We ran PBEsol on double perovskite BiCuCs₂Cl₆ and found that its frequency of the lowest Γ-point optical mode (negative values denote imaginary frequencies) is 44.32 cm-1. When Hg₂SSe (space group P3m1, no. 156) is calculated with PET-MAD-S 1.6 (machine-learned potential), the frequency of the lowest Γ-point optical mode (negative values denote imaginary frequencies) is 19.43 cm-1. When GeSi₃ (space group P4̄m2, no. 115) is calculated with GFN1-xTB (tight binding), the frequency of the lowest Γ-point optical mode (negative values denote imaginary frequencies) is 101.4 cm-1. We ran MACE-MPA-0 (machine-learned potential) on NbW (space group Cmme) and found that its frequency of the lowest Γ-point optical mode (negative values denote imaginary frequencies) is 83.90 cm-1. We ran PBEsol on Sr2CaGa3Sn3H3 (space group R3) (on the lattice of Sr2CaGa3Ge3H3) and found that its frequency of the lowest Γ-point optical mode (negative values denote imaginary frequencies) is 72.36 cm-1. We ran PET-OMat-S (machine-learned potential) on Sn₄Cu₂AuCo (space group P3m1, no. 156) and found that its frequency of the lowest Γ-point optical mode (negative values denote imaginary frequencies) is 56.87 cm-1. We ran LDA on ScBN2 (space group P-6m2) and found that its frequency of the lowest Γ-point optical mode (negative values denote imaginary frequencies) is -464.7 cm-1. When platinum diarsenide (PtAs₂) (space group Pnnm, no. 58) is calculated with PET-OMat-S (machine-learned potential), the frequency of the lowest Γ-point optical mode (negative values denote imaginary frequencies) is 88.70 cm-1. When L10 AuCu is calculated with PBE, the frequency of the lowest Γ-point optical mode (negative values denote imaginary frequencies) is 129.9 cm-1. We ran PBEsol on LiInO (space group P4/mmm, no. 123) ((110) in-plane biaxial strain of +3%) and found that its frequency of the lowest Γ-point optical mode (negative values denote imaginary frequencies) is 84.81 cm-1. We ran SevenNet-l3i5 (machine-learned potential) on Ti₂WVO₈ (space group Pmmm, no. 47) (remark: doubtful: it relaxed to a cell whose proportions differ from the given one's by over 8%) and found that its frequency of the lowest Γ-point optical mode (negative values denote imaginary frequencies) is -179.9 cm-1. We ran PBE+D3(BJ) on MoSi2-type AlAu₂ and found that its frequency of the lowest Γ-point optical mode (negative values denote imaginary frequencies) is 91.65 cm-1. When WRuIrCo (space group Pmmm) (-1.5% uniaxial strain along [100]) is calculated with PBEsol, the frequency of the lowest Γ-point optical mode (negative values denote imaginary frequencies) is 99.07 cm-1. We ran PET-MAD-S 1.6 (machine-learned potential) on TaNbC2 (space group P-6m2) and found that its frequency of the lowest Γ-point optical mode (negative values denote imaginary frequencies) is 102.2 cm-1. We ran Tersoff (force field) on Ge₃Si (space group R3m, no. 160) (-2.25% (0001) biaxial strain, out-of-plane dimension fixed) and found that its frequency of the lowest Γ-point optical mode (negative values denote imaginary frequencies) is 123.9 cm-1. We ran rev-vdW-DF2 on 1T-titanium(IV) selenide ((0001) in-plane biaxial strain of +1%) and found that its frequency of the lowest Γ-point optical mode (negative values denote imaginary frequencies) is 138.0 cm-1. When Ta2SiS (space group Amm2) is calculated with PET-OMat-S (machine-learned potential), the frequency of the lowest Γ-point optical mode (negative values denote imaginary frequencies) is -70.33 cm-1. When NiRuSi (space group F4̄3m, no. 216) is calculated with PBE, the frequency of the lowest Γ-point optical mode (negative values denote imaginary frequencies) is 209.2 cm-1. When RuSc₅N₆ (space group P3̄m1, no. 164) is calculated with PET-OMat-S (machine-learned potential), the frequency of the lowest Γ-point optical mode (negative values denote imaginary frequencies) is 98.02 cm-1. When β-quartz silicon(IV) oxide ((0001) in-plane biaxial strain of +3%) is calculated with PET-OMat-S (machine-learned potential), the frequency of the lowest Γ-point optical mode (negative values denote imaginary frequencies) is -75.00 cm-1. When ZnCdMg₂Se₄ (space group Pm, no. 6) is calculated with PBEsol, the frequency of the lowest Γ-point optical mode (negative values denote imaginary frequencies) is 41.43 cm-1 and the mean high-frequency relative permittivity is 6.162. We ran PBEsol on L21 AlFe₂V and found that its frequency of the lowest Γ-point optical mode (negative values denote imaginary frequencies) is 236.8 cm-1. We ran SevenNet-0+D3(BJ) (machine-learned potential) on NbLiS₃ (space group R3c, no. 161) and found that its frequency of the lowest Γ-point optical mode (negative values denote imaginary frequencies) is 65.74 cm-1. When Ga₁₀Pt₂ScY (space group Pmmm, no. 47) is calculated with PET-OMat-S (machine-learned potential), the frequency of the lowest Γ-point optical mode (negative values denote imaginary frequencies) is 44.11 cm-1.